Calculated properties

PBEsol on HSE06 geometries run on β-Ga2O3 (C2/m), Be on Ga's site, charge 0, spin 1/2, on the Ga site with 4 O at a mean 1.84 Å, about Cs symmetry, nucleus: Ga with 6 O at 1.94 to 2.09 Å, 4.19 Å from the atom with the most spin, mean of 2 alike (remark: the isotropic part lacks core polarization) finished: isotropic hyperfine parameter a(⁶⁹Ga) = -8.25 MHz, axial hyperfine coupling constant b of ⁶⁹Ga (with A∥ = a + 2b) = 0.20 MHz
HSE06 ΔSCF on r2SCAN geometries run on a-In–Ga–Zn–O with cation ratio In:Ga:Zn = 1:4:1, O atom (of a hydroxyl; neighbours Ga at 1.93 Å (which has 5 O), In at 2.30 Å (6 O); H at 0.967 Å; 0.97 Å from the defect) at interstitial H (charge +1; as a hydroxyl; nearest metals Ga at 2.4 Å, In at 2.8 Å, Ga at 2.8 Å, Ga at 3.0 Å and In at 3.1 Å) (remark: a learned potential made the glass; without the cell's charged background, about 0.2 eV higher per unit of positive charge) finished: ΔEB(O 1s) with respect to the pristine-film O average = 1.40 eV
r2SCAN ΔSCF run on cubic diamond (C), complex of substitutional magnesium and substitutional tin (MgC–SnC), charge -2, atom: Sn with 6 C at 1.98 to 2.35 Å and 1 Mg at 2.29 Å, part of the defect (remark: such values missed their lab check, which had only other elements; one k-point can split like atoms by about 0.3 eV) finished: Sn 3d core-level binding energy shift relative to substitutional Sn on the C site in charge state 0 = -2.26 eV, Sn 3d initial-state CLS vs. Sn_C (q = 0) = -2.28 eV, final-state screening term in ΔEB(Sn 3d) relative to Sn_C(q = 0) = 0.02 eV
HSE06 on r2SCAN geometries run on amorphous Ga-Zn oxide (Ga:Zn = 1:2), O atom (bonded to 1 Ga and 3 Zn; 2.89 Å from the defect) at interstitial H (charge -1; as a hydroxyl; nearest metals Ga at 2.4 Å, Ga at 2.6 Å, Zn at 2.6 Å, Zn at 2.8 Å and Zn at 3.0 Å) (remark: such values missed their lab check; a learned potential made the glass; metals trap two of the electrons, and in HSE06 such forms are almost never as stable as charge +1) finished: ¹⁷O quadrupolar coupling constant C_Q = 1.55 MHz
r2SCAN with HSE06 band edges run on ordered Sc0.125Al0.875N (No. 8), substitutional cerium impurity at the aluminum site (CeAl), an ordered alloy, on the 2a site with 4 N neighbours at a mean 1.91 Å, with the pure elements as reservoirs (remark: not converged with the cell's size; not checked against measurements) finished: ΔHf (EF = E_VBM + Eg/2) = 1.84 eV, energetically most favorable charge state, Fermi level halfway between VBM and CBM = 1 e
DFT-HSE06 run on baddeleyite-type HfO2, complex of a substitutional aluminum impurity at the hafnium site and a substitutional niobium impurity at the hafnium site (AlHf–NbHf), charge -1, spin 1/2, about C1 symmetry, nucleus: Nb with 7 O at 2.02 to 2.25 Å, part of the defect and with the most spin (remark: transition-metal guests' couplings missed their lab check; the orbital term is left out, and may be large) finished: dipolar ⁹³Nb hyperfine coupling T (A∥ = A_iso + 2T) = 105 MHz
TASK on r2SCAN geometries run on Te-substituted BP (F-43m, P-site dopant fraction 3.12%, dopant concentration 1.3×10²¹ cm⁻³), periodic array of neutral dopants, at the undoped r2SCAN lattice, no spin-orbit coupling (remark: not checked against measurements) finished: Fermi velocity relative to that of the undoped band, corrected for supercell zone folding = 0.99, unfolded spectral weight at the Fermi level = 98 %, site-projected band weight on Te (Fermi surface) = 4.8 %, band weight on replaced host atom (undoped, at FS) = 1.9 %
r2SCAN+rVV10 run on polar orthorhombic (Pca21) HfO2 with Ce on 12.5% of the cation sites, (111) film at 0% biaxial strain, one quasi-random Hf28Ce4O64 cell, uniform polarization reversal with the polar and spacer layers swapping roles (remark: another path to the same state is lower) finished: volume per cation at the transition state = 35.44 Å^3, calculated E_gap (at the transition state) = 2.42 eV
r2SCAN+rVV10 run on amorphous InGaZnO4 with 6.9 OH per nm², loss peak (mostly the antisymmetric deformation of CH3 bonded to Ga) in the infrared difference spectrum (after less before, reacting groups only, field normal to the surface, 20 cm-1 line width) of the step O-GaMe2* + H2O → O-GaMe(OH)* + CH4 (earlier: GaMe3 binds at O-H and loses Me as CH4), 1.2 nm² cell (remark: such values missed their lab check in r2SCAN+rVV10; one small patch, and a learned potential made the glass; the product may have lower forms) finished: harm. freq. = 1447 cm-1
r2SCAN+rVV10 run on α-cristobalite SiO2(101) slab with 4.9 single Si–OH groups per square nanometer of surface, reaction O-AlMeCl* + H2 → O-AlHCl* + CH4 (co-reactant's ligand exchange; following O-H* + AlMe2Cl → O-AlMeCl* + CH4; the grafted Al is bonded to one O and one OH of the surface), 1.63 nm² cell (remark: charges from the smooth valence density) finished: transition-state Bader charge of the reacting aluminum atom = 2.45 e, transition-state Bader charge of the reacting carbon atom = -0.48 e
RPBE on rescaled rev-vdW-DF2 geometries run on outward hopping of H atoms at the stepped (321) facet of Mo, the most weakly bound atom of an adsorbed layer of 10.8 H atoms/nm² (6 per cell), with the others left on the surface, from its most stable site 2.15 to 4.3 Å deep to that up to 2.15 Å deep (remark: not checked against measurements; not the effective barrier, as the route passes a lower minimum that would trap the atom) finished: ETS − EIS without zero-point energy = 0.30 eV
rev-vdW-DF2//r2SCAN+rVV10 run on clean InAs(001)-(2×4)β2, reaction Si2H6(g) → SiH3* + SiH3* (dissociative adsorption; SiH3 goes to the In atom and SiH3 to the As atom) at a threefold atom at the trench's edge and the dimer atom that it bears (bare In and bare As), 2.96 nm² cell (remark: r2SCAN+rVV10 missed its lab check on barriers) finished: activation barrier relative to the adsorbed state = 1.46 eV, relative energy of the transition state (zero = separated reactants) = 1.00 eV, maximum uphill energy along the reaction pathway, from any state to any later one = 1.46 eV
rev-vdW-DF2 run on Rh(CH2CHCH2)(CO)2 adsorbed on Rh(100) finished: shortest bond from adsorbate Rh to surface Rh = 2.59 Å, shortest C-Rh distance (adsorbate C, surface Rh) = 1.99 Å, shortest H-Rh distance (adsorbate H, surface Rh) = 1.96 Å, max. Rh-C bond length (adsorbate) = 2.19 Å, longest intra-adsorbate C-C bond length = 1.48 Å, d_C–H of the adsorbed species = 1.14 Å
DFT-PBEsol run on CaAu2 (Imma) (remark: not checked against measurements) finished: combined area of the spin-up and spin-down Fermi surfaces = 19.9 Å⁻², mean Fermi velocity vF = 8.72 ×10⁵ m/s, Fermi-level DOS per atom = 0.320 states/(eV atom)
r2SCAN on HSE06 geometries run on HfZrO4 (Pc), F on O's site next to Y on Zr's site, polar orthorhombic phase, Hf and Zr in alternate (001) planes, charge -1, spin 1/2, on the O site with 1 Hf and 2 Zr at a mean 2.11 Å, about C1 symmetry, nucleus: Zr with 6 O at 2.11 to 2.40 Å and 1 F at 2.19 Å, with the most spin (remark: hardly checked against measurements for such a metal; this charge is never the stable one; much of the isotropic part may be the PAW potential's error; the isotropic part is numerically unsure by about 3 MHz; the orbital term is left out, and may be large; the isotropic part lacks core polarization; in a test radical the isotropic part was over 25% off the all-electron value) finished: ⁹¹Zr Fermi contact term A_iso = 74.6 MHz
ωB97M-V//ωB97X-D3(BJ) run on gas-phase dissociative electron attachment e⁻ + GeF(hmds) → Ge(hmds)⁻ + F, hmds: bis(trimethylsilyl)amido (remark: not checked against measurements) finished: reaction threshold energy from thermochemistry at 0 K = 4.79 eV
r2SCAN+rVV10 run on bare surface of noncrystalline Al2O3, etch step (*Br)(*O)(*OH)2AlBr2 → the surface without it + AlBr3(g) (AlBr3 leaving; once the site has reacted with 3 HBr), at the Al that starts bonded to O at 1.86, O at 1.92, O at 1.96, Br at 2.42, Br at 2.60 and Br at 2.65 Å, whose 1.92 Å bond breaks, whose 1.86 Å bond breaks, whose 1.96 Å bond breaks, 1.11 nm² cell (remark: one patch of a glass that a learned potential made; the saddle covers only part of the step; the saddle may be that of another motion) finished: transition-state shift in the cell's outward dipole moment, referenced to the surface before the step = 0.37 e Å
DFT-r2SCAN run on a-In–Ga–Zn–O with cation ratio In:Ga:Zn = 1:3:6, Zn atom (bonded to 4 O; 3.47 Å from the defect) at interstitial H (charge -1; as a hydroxyl; nearest metals Zn at 2.5 Å, Ga at 2.5 Å, Zn at 2.5 Å, Ga at 2.7 Å and Zn at 3.0 Å) (remark: such values missed their lab check; a learned potential made the glass; metals trap two of the electrons, and in HSE06 such forms are almost never as stable as charge +1; includes a lasting rearrangement of the glass) finished: C_Q(⁶⁷Zn) = 27.6 MHz, quadrupolar asymmetry parameter ηQ = 0.86
ωB97X-D3(BJ) run on reactant complex of the gas-phase abstraction Si(CH3)3(N(CH3)2) + Cl → Si(CH3)3(N(CH2)(CH3)) + HCl, doublet finished: C–H distance (bond broken in the reaction) = 1.10 Å, Mayer bond order of the reaction's scissile C–H bond = 0.95, r_Cl–H (bond formed during the reaction) = 3.01 Å, Cl-H MBO (bond formed on reaction) = 0.00
r2SCAN on HSE06 geometries run on 4H-SiC (No. 186), complex of a substitutional phosphorus impurity at the silicon site and a substitutional titanium impurity at the silicon site (PSi–TiSi), 4H polytype, charge 0, spin 1/2, on the quasi-cubic site of Si and the quasi-cubic site of Si, about C1 symmetry, nucleus: Ti with 4 C at 2.02 to 2.11 Å, part of the defect and with the most spin finished: Voronoi atomic spin population ρ = 0.717 electrons
HSE06 on r2SCAN geometries run on P-4m2 InAlP2 with 6.8×10²⁰ Zn atoms/cm³ occupying 6.25% of the Al positions, ordered alloy, periodic array of neutral dopants, at the undoped r2SCAN lattice, no spin-orbit coupling (remark: this method missed its lab check) finished: optical effective mass of the undoped host at the same hole concentration in the rigid-band approximation = 0.637 m₀, unscreened plasma energy Ep for an equal density of holes in the frozen band structure of the undoped crystal = 1.21 eV
DFT-HSE06 run on wurtzite AlN, complex of a substitutional hafnium impurity at the aluminum site and interstitial nitrogen (Hf_Al–N_i), in its lowest form at each charge (remark: not checked against measurements) finished: lowest principal value of the defect elastic dipole, q = -2, Fermi energy at the valence-band maximum (expansion positive) = 3.7 eV, intermediate principal value of the force dipole tensor (elastic dipole, positive for dilation of the crystal) in the -2 charge state, EF at the valence band top = 30.8 eV, P1 in the -2 charge state for EF = Ev (elastic dipole principal values ordered P1 ≥ P2 ≥ P3, positive for dilatation of the crystal) = 38.0 eV
ωB97M-V/SMD//B3LYP-D4 run on H3O⁺-assisted cleavage of the Si–N bond of Si(OH)2F-NHSiH3 (a Si3N4 model cluster) by H3PO4 in water, 3 further explicit waters, etchant at 1 mol/L, its parts already together, associative path (remark: this method missed its lab check) finished: Gibbs free energy of association of the separated reactants into the reactant complex at 25 °C = 28.1 kJ/mol, Gibbs free energy of the first transition state (Si-O bond formation) relative to the separated reactants at 25 °C = 28.2 kJ/mol, G_rel of the intermediate (adduct, 25 °C, separated reactants as reference) = 10.7 kJ/mol, ΔG(TS2, Si–N cleavage + 2 H transfers) vs. separated reactants at 25 °C = 23.2 kJ/mol, G_rel of the product complex (25 °C, reference: infinitely separated reactants) = -38.6 kJ/mol
PBEsol on HSE06 geometries run on monoclinic HfO2(001)/amorphous SiO2 stack, interstitial H (charge +1; 1.3 Å into the amorphous SiO2 from the interface; nearest its centre are H at 0.0 Å, O at 1.0 Å and Si at 2.3 Å) in a stack (remark: atoms' shifts narrowly missed their lab check; one small model of the interface) finished: defect-induced initial-state Si 2p core-level shift for one atom 3.8 Å from the defect center = 0.32 eV, defect-induced initial-state O 1s core-level shift for one atom 3.8 Å from the defect center = 0.24 eV, defect-induced initial-state Hf 4f core-level shift for one atom 3.9 Å from the defect center = 0.25 eV, defect-induced initial-state O 1s core-level shift for one atom 3.9 Å from the defect center = 0.27 eV
PBEsol ΔSCF on HSE06 geometries run on amorphous Al2O3 on amorphous InGaZnO4, Zn atom (bonded to 5 O at 1.94 to 2.29 Å; 3.4 Å from the defect's centre; 0.5 Å into the amorphous InGaZnO4 from the interface) at C on O's site with added H (charge +5; 2.7 Å into the amorphous InGaZnO4 from the interface) in a stack (remark: atoms' shifts narrowly missed their lab check; one small model of the interface; includes a wider rearrangement of the stack; atoms move off their sites) finished: change in the same atom's Zn 2p binding energy on introducing the defect = 1.80 eV, ΔEB^initial(Zn 2p) vs. the same atom without the defect = 1.78 eV, final-state contribution to the Zn 2p core-level shift relative to the same atom without the defect = 0.02 eV
DFT-r2SCAN run on a-In–Ga–Zn–O with cation ratio In:Ga:Zn = 3:2:1, In atom (neighbours O at 2.04, 2.11, 2.23, 2.23 and 2.36 Å; H at 1.78 Å; nearest metal Ga at 3.09 Å; 1.78 Å from the defect) at interstitial H (charge -1; as H on metal; nearest metals In at 1.8 Å, In at 2.2 Å, Zn at 2.8 Å, In at 3.2 Å and Ga at 3.4 Å) (remark: such values missed their lab check, which had only other elements; a learned potential made the glass; usually not the lowest form at this charge; the sign means little, as η is near 1) finished: ¹¹⁵In NMR quadrupolar coupling parameter C_Q = 271 MHz, quadrupolar asymmetry parameter ηQ = 1
RPBE//r2SCAN+rVV10 run on β-Si3N4(0001) functionalized with 6.0 NH2 and 6.0 NH per square nanometer, reaction Al-N-H* + AlMe3 → Al-N-AlMe2* + CH4 (next cycle's ligand exchange; following N-H* + AlMe3 → N-AlMe2* + CH4 and then N-AlMe2* + NH3 → N-AlMe(NH2)* + CH4 and then N-AlMe(NH2)* + NH3 → N-Al(NH2)2* + CH4; the grafted Al is bonded to one N and two NH2 of the surface), 1.50 nm² cell (remark: not checked against measurements; other bonds change too) finished: ΔE from infinitely separated reactants to infinitely separated products = -1.47 eV, energy change on going from infinitely separated reactants to surface-bound products, before any desorb = -1.40 eV, desorption energy of the gaseous byproduct = -0.08 eV
DFT-r2SCAN run on Ti2AlN (P63/mmc), C trapped at a vacancy of N, C next to 6 Ti (remark: not checked against measurements; the lowest interstitial has a host atom off its site, which may take a high barrier to reach; in the undisturbed crystal it would dissolve less, bind to vacancies more strongly and perhaps move faster) finished: binding energy of interstitial carbon to the vacancy excluding ZPE (positive for attraction) = 3.62 eV, interstitial C–vacancy binding energy including zero-point energy (positive = attractive) = 3.62 eV
harmonic transition-state theory on rev-vdW-DF2 run on reaction Ni(tmeda)Cl2* → NiCl2* + tmeda* on Al/Ni-terminated NiAl(110) precovered with 7.3 CH3 per nm², 1.64 nm² cell, tmeda: tetramethylethylenediamine (remark: this method missed its lab check on clean surfaces' barriers; any barrier to entering the layer is left out; DFT didn't follow the whole path; may be too fast, as any rise to the separated fragments isn't counted) finished: log10 of the unblocked reaction probability per gas-surface encounter at 300 °C (no blocking by the layer) = -1.3
CCSD(T) with measured sublimation enthalpies run on reaction of W(CO)6 gas with 3 H2O2 gas to form solid tungsten, 6 CO2(g) and 3 H2(g) finished: ΔHr at 298 K = -10.34 eV
r2SCAN+rVV10 run on amorphous As2Se3, reaction As-Se + HF → As-F + H-Se of one molecule with one As-Se bond, at one 2.41 Å bond picked as typical, with the attacked As bonded to 3 Se, and the leaving Se to 2 As at an angle of 94° to the bond, with the molecule beside it, before it reacts (remark: a learned potential made the glass) finished: d(As–Se) between the attacked and leaving atoms = 2.42 Å, d(As–F) between the attacked atom and the F from the molecule = 3.19 Å, distance between the attacking molecule's fluorine and the transferring hydrogen = 0.96 Å, distance d(Se–H) between the leaving and transferred atoms = 3.50 Å
r2SCAN+rVV10 run on Si(100)-(2×1), with one H on each dimer atom, surface Si atom (bonded to H and 2 Si, and to O of the adsorbate; 0.1 Å above the adsorbate-free surface's top heavy atom) beside intact adsorbed OH, coverage 0.85 per nm² (remark: a bond of the surface opens) finished: interatomic distance between bonded Si and H atoms = 1.50 Å, Si-Si bond length (min) = 2.35 Å, length of the longest silicon–silicon bond = 2.36 Å, d(Si–O_ads) = 1.66 Å